Simulation summary

compound; symmetry; case; functional; result
Mg3YTe4; Cmmm; +2% biaxial strain parallel to (001); PBEsol; "reflectivity at 589 nm 26.44 %; n at 589 nm 3.095; absorption index k at 589 nm 0.248; n at 193 nm 1.185; absorption index k at 193 nm 2.187"
MnCo3Ni12; P4/mmm; -; HISS; "average DOS within approximately ±0.4 eV of the Fermi level 0.284 states/eV per atom; electron spin polarization in an energy window around E_F -33.95 %; largest local magnetic moment (spin contribution) 3.988 Bohr magnetons"